rVV10 gives Ga6 S1 Se5 (space group P3m1) (at 1.5 GPa) (remark: without LO-TO splitting) a highest-frequency Γ mode without LO–TO splitting of 312 cm^-1.

DFT-HSE06 predicts that Zn4OTe3 (space group P-43m) (+3% biaxial strain in the (001) plane, other dimensions held) (remark: doubtful) has a calculated band-gap energy of 0.41 eV.

DFT-HSE06 gives Co2 La1 Pb1 Si1 (space group I4mm) an E_f of -0.21 eV/atom.

rVV10 predicts that Rh1 Ru1 (space group Pm-3m) (on the lattice of RhAl) (remark: without LO-TO splitting) has a highest-frequency Γ mode without LO–TO splitting of 190 cm^-1.